First-principles data

[HSE06 on r2SCAN geometries] a-InGaZnO4 cooled at a rate of 3 × 10¹² K/s, Ga atom (bonded to 5 O; 3.92 Å from the defect) (the higher in coupling of 2 such) at interstitial H (charge -1; as H on metal; nearest metals Ga at 1.7 Å, Zn at 1.9 Å, Ga at 2.4 Å, Ga at 2.6 Å and Ga at 3.2 Å) (remark: such values missed their lab check; a learned potential made the glass; usually not the lowest form at this charge): quadrupole coupling C_Q of ⁷¹Ga = 8.0 MHz